First-principles data

Ca2CoZnO6 (space group C2/m) by DFT-r2SCAN => ρ_calc 4.622 g/cm^3, mean nearest-neighbor separation 1.953 Å, unit cell dimension a 9.210 Å, unit-cell parameter b 5.276 Å, unit cell dimension c 5.440 Å, lattice angle β of the conventional cell 125.2 degrees
ordered MgZr0.5Ti0.5O3 (space group R3, no. 146), (11-20)-plane biaxial strain: +1% by rigid-ion Morse (force field) => energy relative to the unstrained structure 2.318 meV/atom, average of the two in-plane principal stresses (tension taken as positive) 3.330 GPa
C24H15F6O8BiS8 (space group P-1, no. 2) by HSE06+D3 => ρ_calc 2.339 g/cm^3, mean nearest-neighbor separation 1.354 Å, unit cell dimension a 7.435 Å, unit-cell parameter b 10.40 Å, unit cell dimension c 10.46 Å, avg. NN distance at the Bi site (6 neighbors) 2.269 Å
Co5Ga6 (space group Immm) by PET-OMat-S (machine-learned potential) => G_VRH 70.83 GPa, isotropic Young's modulus in the Voigt–Reuss–Hill (VRH) scheme 183.6 GPa, Poisson's ratio (Hill) 0.296, polycrystalline longitudinal sound velocity 5.382 km s⁻¹, speed of sound (shear waves, polycrystal) 2.897 km s⁻¹, Θ_D (elastic) 412.1 K